{"formula": "HfCd", "sg": "P4/nmm", "xc": "r2SCAN+rVV10", "Hf d partial density of states at the Fermi level [per eV per Hf atom]": 0.66}
{"formula": "HfHg", "sg": "P4/nmm", "xc": "r2SCAN+rVV10", "Hf d partial density of states at the Fermi level [per eV per Hf atom]": 1.03}